DFT results

Q: What does r²SCAN give for Ca₃Si₄Sr₂ (space group P2₁/c)?
A: The ΔHf is -0.54 eV/atom.